LAK gives tetragonal ScTaPtZn (No. 99) a density of states within about 0.2 eV of the Fermi level of 0.617 states/eV per atom and a mean Fermi velocity of 4.208 10⁵ m/s.

GGA-PBEsol gives cubic Sr3AsSb (No. 221) (pressure: 2 GPa) (remark: doubtful: the gap is so narrow that the bands may be inverted) a mean electron effective mass of 0.04 m_e.